| crystal | symmetry | case | functional | remark | result |
|---|---|---|---|---|---|
| Cu$_2$HgSiSeTe$_3$ | Cm | -2.4% [100] uniaxial strain | AM05 | - | energy relative to the unstrained structure 2.952 meV per atom; uniaxial normal stress (compression negative) -1.432 GPa |
| NbSi | P213 | - | r2SCAN | - | formation enthalpy -0.48 eV/atom |
| BiSeO | I4/mmm | - | PBEsol+D3 | - | lowest optical-branch frequency at the BZ center (negative for an imaginary mode) 52.70 cm^-1 |
| BaO$_3$ | Aea2 | - | optB88-vdW | - | calculated band gap 2.16 eV |
| Sr2Ge | Fm-3m | - | PBEsol | - | mean κ$_{lat}$ (T = 300 K) 2.931 W m-1 K-1; directionally averaged lattice thermal conductivity at 300 K without isotope scattering 2.947 W m-1 K-1 |
| PdAu2InSb | P3m1 | on the lattice of PdNi2InSb | r2SCAN | without LO-TO splitting | ω$_{max}$(Γ) 253 cm^-1 |
| Zr$_2$SnS$_6$ | C2/m | - | rVV10 | - | average electron effective mass 0.63 m_0 |
| GaAl$_2$PSb$_2$ | P3m1 | - | PBEsol | - | lowest optical-branch frequency at the BZ center (negative for an imaginary mode) 44.25 cm^-1 |